At the r2SCAN+U+rVV10 level, CuI6MnNa2 (space group R3) shows a saturation magnetization of 0.14 T and a degree of spin polarisation at the Fermi energy of 99 %.
At the r2SCAN level, Nb2TaTi8 (space group C2/m) shows a saturation magnetization of 0.15 T and a degree of spin polarisation at the Fermi energy of 10 %.
At the r2SCAN+U level, CrO4V2 (space group I41/a) shows a saturation magnetization of 1.25 T.
At the r2SCAN+U level, CuRuO4 (space group P21/c) shows a saturation magnetization of 0.13 T and a degree of spin polarisation at the Fermi energy of 49 %.
At the r2SCAN level, Al2FeMgRh4 (space group P4/mmm) shows a saturation magnetization of 0.48 T and a degree of spin polarisation at the Fermi energy of -4 %.
According to r2SCAN, In3La12Zr (space group P4/mmm) has a saturation magnetization of 0.009 T and a degree of spin polarisation at the Fermi energy of 4 %.
At the r2SCAN+rVV10 level, TaTe2 (space group P-6m2) shows a saturation magnetization of 0.10 T and a degree of spin polarisation at the Fermi energy of -17 %.
At the r2SCAN+rVV10 level, Se3Tl3U (space group P21/m) shows a saturation magnetization of 0.15 T and a degree of spin polarisation at the Fermi energy of 47 %.
At the r2SCAN level, Hf2V3Mo (space group R-3m) shows a saturation magnetization of 0.015 T and a degree of spin polarisation at the Fermi energy of 0.0 %.
At the r2SCAN level, Ba2GdO6Sb (space group R-3) shows a saturation magnetization of 0.53 T.
At the r2SCAN level, Sr2Rh2O7 (space group Fd-3m) shows a saturation magnetization of 0.33 T and a degree of spin polarisation at the Fermi energy of -100 %.
According to r2SCAN, AcAlO6Pu (space group P312) has a saturation magnetization of 0.18 T.
According to r2SCAN, GeNb2Ni (space group P21/m) has a saturation magnetization of 0.084 T and a degree of spin polarisation at the Fermi energy of -20 %.
At the r2SCAN level, Ag4ZnPd3O8 (space group C2/m) shows a saturation magnetization of 0.043 T and a degree of spin polarisation at the Fermi energy of 2 %.
According to r2SCAN, Li2RhOsO6 (space group R3) has a saturation magnetization of 0.088 T and a degree of spin polarisation at the Fermi energy of 43 %.
According to r2SCAN, Hf2NbPd9 (space group P4/mmm) has a saturation magnetization of 0.077 T and a degree of spin polarisation at the Fermi energy of 86 %.
According to r2SCAN, CeP2Y (space group R-3m) has a saturation magnetization of 0.10 T and a degree of spin polarisation at the Fermi energy of 84 %.
At the r2SCAN+U+rVV10 level, PbMnCl6 (space group C2/c) shows a saturation magnetization of 0.18 T.
At the r2SCAN+U level, CuGe5O14Pb3 (space group C2/c) shows a saturation magnetization of 0.037 T.
At the r2SCAN+U level, O12P3SnTi2 (space group R-3c) shows a saturation magnetization of 0.049 T.
According to r2SCAN, Ca3Ga2Sr2 (space group C2/m) has a saturation magnetization of 0.001 T and a degree of spin polarisation at the Fermi energy of -22 %.
At the r2SCAN+rVV10 level, S3SbV (space group Pnma) shows a saturation magnetization of 0.23 T.
At the r2SCAN+rVV10 level, Te3Ti2 (space group R-3c) shows a saturation magnetization of 0.18 T and a degree of spin polarisation at the Fermi energy of 97 %.
According to r2SCAN, B3Ru2Sc (space group Cmcm) has a saturation magnetization of 0.014 T and a degree of spin polarisation at the Fermi energy of 45 %.
According to r2SCAN, AsCo6MgP3 (space group Amm2) has a saturation magnetization of 0.21 T and a degree of spin polarisation at the Fermi energy of 24 %.
According to r2SCAN, Co4Ni4Pt5 (space group I4/m) has a saturation magnetization of 0.93 T and a degree of spin polarisation at the Fermi energy of -61 %.
At the r2SCAN level, Mn3Na3Se8V (space group R-3m) shows a saturation magnetization of 0.45 T and a degree of spin polarisation at the Fermi energy of 100 %.
At the r2SCAN+rVV10 level, MoS2Se2Ta (space group P-6m2) shows a saturation magnetization of 0.055 T and a degree of spin polarisation at the Fermi energy of -45 %.
According to r2SCAN, VCo5Pt6 (space group Immm) has a saturation magnetization of 0.72 T and a degree of spin polarisation at the Fermi energy of -39 %.
At the r2SCAN level, Cr2MoW (space group P4/mmm) shows a saturation magnetization of 0.057 T and a degree of spin polarisation at the Fermi energy of -20 %.
At the r2SCAN+U level, CrO3V (space group P1) shows a saturation magnetization of 0.23 T.
According to r2SCAN+rVV10, Y8IrS3 (space group P63mc) has a saturation magnetization of 0.034 T and a degree of spin polarisation at the Fermi energy of -35 %.